Computed values

PBEsol on HSE06 geometries gives the Ca-Cl pair (Ca_Ga–Cl_O) in β-Ga2O3 (C2/m) (charge +2, spin 1, on the Ga site with 4 O at a mean 1.84 Å and the O site with 3 Ga at a mean 1.91 Å, about C1 symmetry, nucleus: Ga with 4 O at 1.81 to 1.89 Å, 1.89 Å from the atom with the most spin) (remark: the isotropic part lacks core polarization) a gallium-69 contact hyperfine constant of -25.3 MHz and a dipolar hyperfine coupling T(⁶⁹Ga) (A∥ = A_iso + 2T) of -0.81 MHz.

r2SCAN on HSE06 geometries gives Li on Ga's site next to Mn on Ga's site in wurtzite GaN (P63mc) (charge +1, spin 1/2, about Cs symmetry, nucleus: Ga with 4 N at 1.93 to 1.95 Å, 5.19 Å from the atom with the most spin) (remark: the ground state is unsure; may not be the lowest state of this charge; may be spin-contaminated; the isotropic part lacks core polarization; in a test radical the isotropic part was over 25% off the all-electron value) a gallium-69 contact hyperfine constant of 97.6 MHz and a dipolar hyperfine coupling T(⁶⁹Ga) (A∥ = A_iso + 2T) of -1.11 MHz.